{"compound": "MnFe3O5", "space_group": "Cmcm", "system": "(025) surface", "method": "r2SCAN+U+rVV10", "remark": "may be polar", "surface energy per unit area [J/m^2]": 1.4}
{"compound": "CdAlSbSe", "space_group": "Pca21", "method": "r2SCAN+rVV10", "formation energy [eV/atom]": -0.5}
{"compound": "potassium calcium tantalum oxide (K₃Ca₂TaO₆)", "space_group": "#12", "method": "r2SCAN+U, scaled to measurement", "Mn²⁺ luminescence energy from r2SCAN+U [eV]": 1.91}
{"compound": "zirconium cobalt copper germanide (Zr₂CoCuGe₂)", "space_group": "#26", "method": "DFT-r2SCAN", "calculated density [g/cm3]": 7.83, "E_compound − E_competing phases [meV per atom]": 12, "cohesive energy Ec [eV/atom]": 5.28, "total DOS at the Fermi energy [per eV per atom]": 0.25}
{"compound": "half-Heusler PdErSb(310) slab", "method": "DFT-r2SCAN", "surface energy per unit area [J/m^2]": 1.3}
{"compound": "Bi2InTe4", "space_group": "R-3m", "method": "vdW-DF-cx", "total magnetic moment per atom [μB/atom]": 0.0}
{"compound": "Hf12Zr24C36O", "space_group": "P2/m", "system": "no spin", "method": "DFT-r2SCAN", "cell volume per atom [Å^3/atom]": 13}
{"compound": "rock-salt ThN", "space_group": "Fm-3m", "measured": "density = 11.9 g/cm³, cohesive energy = 1426 kJ/mol (heats of formation)", "method": "DFT-r2SCAN", "calculated density [g/cm3]": 11.83, "cohesive energy Ec [eV/atom]": 7.09, "total DOS at the Fermi energy [per eV per atom]": 0.51}
{"compound": "wurtzite GaN", "space_group": "P63mc", "method": "the study of doping limits (r2SCAN, against HSE06's band edges)", "n-type dopability limit below the conduction-band minimum (CBM) [eV]": -1.20, "Fermi-level limit for hole doping, measured upward from the top of the valence band [eV]": 0.14, "doping limit (lesser of n-type and p-type) [eV]": -1.20}
{"compound": "calcium rhodium silicide (CaRhSi₃)", "space_group": "#107", "method": "DFT-r2SCAN", "calculated energy band gap [eV]": 0.0}
{"compound": "lithium tin arsenide (LiSn₂As₃)", "space_group": "#9", "method": "r2SCAN+rVV10", "formation energy [eV/atom]": -0.3}
{"compound": "yttrium cadmium sulfide (Y₄CdS₂)", "space_group": "#63", "method": "r2SCAN+rVV10", "B0 [GPa]": 76}
{"compound": "strontium ruthenium oxide (Sr₃Ru₄O₁₂)", "space_group": "#139", "system": "neutral O monovacancy (V(O)), O-rich chemical potentials", "method": "DFT-r2SCAN", "defect formation enthalpy ΔHf [eV]": 3.1}
{"compound": "intermetallic Cs₂Au₃Bi₅(110) slab", "space_group": "#72", "method": "r2SCAN+rVV10", "surface energy per unit area [J/m^2]": 0.4}
{"compound": "Nb₃Ba₅O₁₂F(0001) slab", "space_group": "#176", "method": "r2SCAN+rVV10", "depth of the conduction band minimum below the vacuum level in semilocal DFT [eV]": 0.93, "ionization energy (IE) calculated with a semilocal XC functional [eV]": 5.97}
{"compound": "lanthanum rhodium boride (La₂Rh₆B)", "space_group": "#225", "method": "DFT-r2SCAN", "G-modulus [GPa]": 61, "Young's modulus (Y) [GPa]": 162}
{"compound": "Ca3Al3N5", "space_group": "P-1", "system": "(100) surface", "method": "band alignment in G0W0 (on r2SCAN's bands)", "IP (G0W0) [eV]": 4.94, "electron affinity χ at the G_0W_0 level [eV]": 0.59}
{"compound": "intermetallic La₃Cu₂(001) slab", "space_group": "#139", "method": "DFT-r2SCAN", "work function [eV]": 3.0}
{"compound": "BaCuN", "space_group": "C2/c", "method": "DFT-HSE06", "calculated energy band gap [eV]": 0.6}
{"compound": "PtCrSbO6", "space_group": "P42nm", "method": "r2SCAN+U", "total magnetic moment per atom [μB/atom]": 0.0}
{"compound": "Ta₄GeB", "space_group": "#124", "method": "r2SCAN+rVV10", "G-modulus [GPa]": 151, "Young's modulus (Y) [GPa]": 374}
{"compound": "cerium iridium boride (CeIr₂B)", "space_group": "#141", "method": "DFT-r2SCAN", "largest site-resolved magnetic moment [μ_B]": 0.47, "magnetization [T]": 0.10, "Fermi-level spin polarization magnitude [%]": 17, "energy of the lowest non-ferromagnetic order relative to the ferromagnetic state [meV per magnetic atom]": 5}
{"compound": "Ge3Te2Se", "space_group": "P3m1", "method": "r2SCAN+rVV10", "formation energy [eV/atom]": -0.1}
{"compound": "BeGeAs₂", "space_group": "#122", "system": "temperature: 300, doping: 20", "method": "scattering in proportion to the density of states in r2SCAN with spin-orbit coupling", "n-type Seebeck coefficient S (n = 10²⁰ cm⁻³, T = 300 K, scattering rate ∝ DOS) [μV/K]": -41, "Seebeck coefficient α at room temperature for 10²⁰ cm⁻³ hole doping with relaxation time τ ∝ 1/DOS [μV/K]": 46}
{"compound": "cesium manganese chloride (Cs₃MnCl₅)", "space_group": "#140", "method": "r2SCAN+U+rVV10", "formation energy [eV/atom]": -2.1}
{"compound": "barium copper telluride (BaCu₂Te₂)", "space_group": "#62", "method": "r2SCAN+rVV10", "total magnetic moment per atom [μB/atom]": 0.0}
{"compound": "α-germanium monosulfide", "system": "Ti-for-Ge substitution (Ti(Ge))", "method": "the study of a defect in HSE06 (with r2SCAN+rVV10's lattice and size correction)", "donor level below the CBM (HSE06) [eV]": 0.98, "HSE06 defect acceptor level above the VBM [eV]": 1.56, "HSE06 depth of the defect's deepest level from the nearer band edge [eV]": 0.71}
{"compound": "intermetallic Nb₃Fe₈Pt", "space_group": "#160", "method": "DFT-r2SCAN", "cell volume per atom [Å^3/atom]": 13}
{"compound": "indium selenide (In₃Se₄)", "space_group": "#164", "method": "vdW-DF3-opt2", "energy barrier for interlayer sliding [meV Å⁻²]": 3.20, "energy barrier for interlayer sliding at the more resistant gap if two exist [meV Å⁻²]": 3.20}
{"compound": "silver magnesium gallium telluride (AgMgGaTe₃)", "space_group": "#8", "method": "DFT-r2SCAN", "total magnetic moment per atom [μB/atom]": 0.0}
{"compound": "magnesium manganese telluride (Mg₃MnTe₄)", "space_group": "#121", "method": "r2SCAN+rVV10", "B0 [GPa]": 40}
{"compound": "barium lutetium oxide (BaLu₂O₄)", "space_group": "#63", "method": "the study of doping limits (r2SCAN, against HSE06's band edges)", "n-type dopability limit below the conduction-band minimum (CBM) [eV]": -0.38, "Fermi-level limit for hole doping, measured upward from the top of the valence band [eV]": 0.63}